compound  space group  system  functional  result
ordered HfS1.5Se0.5  P3m1, trigonal  Bi dopant on a Hf site (site 4 of 4), 1-in-12 replacement  r²SCAN+D3(BJ)  cell length a 3.681 Å; lattice parameter c 23.98 Å; average nearest-neighbor distance at the 6-coordinate dopant site 2.790 Å; relative change in volume per atom 1.702 %
HfCo2P2  P-3m1  (10-11) surface, 13.9 Å film  DFT (PBEsol)  average DOS within approximately ±0.2 eV of the Fermi level 0.881 states/eV per atom
(010) Ta2VO6 surface  C2/m, monoclinic  3.7 Å thin film  r²SCAN+rVV10  E_surf 1.17 J/m^2
WTiC2  P31m, trigonal  -  r²SCAN+SOC  average DOS within approximately ±0.4 eV of the Fermi level 0.410 states/eV per atom
VB2F8  C2/m  neutral Cu interstitial, 33-atom cell  r²SCAN+D3(BJ)  max. displacement of host atoms 1.176 Å
IrPtNi2Al4  I4mm  (100) surface, 10.1 Å film  DFT-LDA  work function 5.07 eV
BaAl2S4  I422  (100) surface, 15.3 Å film  BEEF-vdW  ionization potential (IP) 6.47 eV
TaPt4  C2/m  neutral N interstitial, 30-atom cell, Pt-rich  r2SCAN meta-GGA  formation energy E_f 0.94 eV